DFT results

At the DFT-r2SCAN level, tetragonal P1 Si1 Ta4 (space group P4/mcc) shows a calculated energy gap including spin-orbit interaction of 0.00 eV.

According to DFT-r2SCAN, monoclinic Al1 Au11 Ba1 (space group C2/m) has a calculated energy gap including spin-orbit interaction of 0.00 eV.

At the DFT-r2SCAN level, cubic Al1 Hf1 Ir1 Ni1 (space group F-43m) shows a calculated energy gap including spin-orbit interaction of 0.00 eV.

At the DFT-r2SCAN level, tetragonal Pt4 Sc5 Sn1 (space group P4/mmm) shows a calculated energy gap including spin-orbit interaction of 0.00 eV.